Simulation summary

compound	case	functional	remark	result
InGaZnO₄ quenched into the amorphous state at 3 K ps⁻¹	H atom (neighbours In at 2.02 Å (which has 5 O), Ga at 2.13 Å (5 O); nearest O at 2.24 and 2.34 Å) with the most spin in its sphere at interstitial H (charge 0; as H on metal; nearest metals In at 2.0 Å, Ga at 2.1 Å, Ga at 2.7 Å, Ga at 2.7 Å and In at 2.8 Å)	r²SCAN	a learned potential made the glass; the structure isn't a minimum in HSE06; this form is never the stable one in HSE06	s contribution to the local spin moment in the PAW sphere 0.280 electrons
amorphous phase of In-Ga-Zn-O with 1:3:2 cation stoichiometry	Ga atom (neighbours O at 1.83, 1.85, 1.86 and 1.90 Å; nearest metal Zn at 2.90 Å; 4.49 Å from the defect) at an O vacancy (charge +1; the missing O was bonded to 2 In, 1 Ga and 1 Zn; nearest metals In at 2.1 Å, Zn at 2.2 Å, In at 2.4 Å, Ga at 3.0 Å and Zn at 3.1 Å)	r²SCAN	a learned potential made the glass; this form is never the stable one in HSE06	s contribution to the local spin moment in the PAW sphere 0.005 electrons; p component of the local spin magnetization in the PAW sphere 0.004 electrons; d spin density integrated over the atom's PAW sphere 0.001 electrons